Calculated properties

1. film of face-centered cubic Au(100) on tetragonal Ba₂CaWO₆(001): r2SCAN+rVV10 with HSE06 band edges (remark: this method failed a lab check: a barrier's change between two metals on one substrate) barrier height Φ_Bn 1.52 eV, barrier height Φ_Bp 2.73 eV